With PBE, we obtain for the (11-20) surface of FeNi (P-6m2, no. 187) (d_slab = 8.6 Å) a work function Φ of 3.8 eV.

Calculations on the (0 1 0) surface of Al5Ni3Fe2 (C2/m, no. 12) (d_slab = 4.0 Å) with PBE (remark: doubtful) yield a work function Φ of 4.8 eV.

Calculations on the (0 1 0) surface of Ni2Pd (Immm, no. 71) (d_slab = 8.8 Å) with PBEsol yield a work function Φ of 5.0 eV.

Calculations on the (0 0 1) surface of Mo2WSi6 (C222, no. 21) (d_slab = 13.2 Å) with PBE yield a work function Φ of 4.2 eV.

Calculations on the (1 1 0) surface of Ti2GeSi3 (C222_1, no. 20) (d_slab = 11.9 Å) with PBE yield a work function Φ of 4.6 eV.

Calculations on the (1 0 0) surface of Ni2CaP2 (I4/mmm, no. 139) (d_slab = 5.8 Å) with PBEsol yield a work function Φ of 3.9 eV.

Calculations on the (0 0 1) surface of ReW2 (Fmmm, no. 69) (d_slab = 6.6 Å) with LDA yield a work function Φ of 5.1 eV.

Calculations on the (001) surface of FeB (Pnma) (5.9 Å film) with MS2 yield a work function Φ of 4.7 eV. In experiments on FeB (Pnma), the work function is 3.6 eV.

Calculations on the (0 0 1) surface of Nb2TaC3 (Immm, no. 71) (d_slab = 19.0 Å) with PBE yield a work function Φ of 3.8 eV.

Calculations on the (11-20) surface of NiCo2SiGe (P3m1) (5.7 Å film) with rSCAN yield a work function Φ of 5.0 eV.

With WC, we obtain for a (001) film of IrCoSi2 (about 9 Å thick, with Pd for the outermost Ir) a work function Φ of 4.7 eV.

With r2SCAN, we obtain for the (11-20) surface of Nb4C3 (R-3m) (4.7 Å film) a work function Φ of 3.6 eV.